[r2SCAN+rVV10] a free-standing (01-12) film of 8 cation layers cut from α (corundum, R-3c) Al2O3, indexed on a 4.8 × 4.8 × 13.0 Å cell, with 1 × (3 O replaced by 2 N) on each face per 24 Å² cell (remark: not checked against measurements): average Bader charge per cation in cation layer 1 from each surface, both sides averaged = 2.43 e, average Bader charge per cation in cation layer 2 from each surface, both sides averaged = 2.46 e, average Bader charge per cation in cation layer 3 from each surface, both sides averaged = 2.51 e, average Bader charge per cation in cation layer 4 from each surface, both sides averaged = 2.52 e
[r2SCAN+rVV10] freestanding HfO2 membrane with (-111) faces and 3 cation layers, derived from the monoclinic P21/c polymorph, 44 Å² surface cell, 4 H2O added to each of the top and bottom faces (remark: not checked against measurements): average Bader charge per cation in cation layer 1 from each surface, both sides averaged = 2.66 e, average Bader charge per cation in cation layer 2 from each surface, both sides averaged = 2.66 e
[r2SCAN+rVV10] a free-standing (001) film of 6 cation layers cut from antipolar orthorhombic (Pbca) ZrO2, indexed on a 10.1 × 5.3 × 5.1 Å cell, with 2 × (O replaced by 2 F) on each face per 53 Å² cell (remark: not checked against measurements): average Bader charge per cation in cation layer 1 from each surface, both sides averaged = 2.69 e, average Bader charge per cation in cation layer 2 from each surface, both sides averaged = 2.68 e, average Bader charge per cation in cation layer 3 from each surface, both sides averaged = 2.68 e
[r2SCAN+rVV10] free-standing (110)-cut membrane of rutile-structured GeO2 (P42/mnm) comprising 4 cationic layers, 2×1 surface unit cell, area 36 Å², HF adsorbed on both sides, 2 on each (remark: not checked against measurements): average Bader charge per cation in cation layer 1 from each surface, both sides averaged = 2.60 e, average Bader charge per cation in cation layer 2 from each surface, both sides averaged = 2.59 e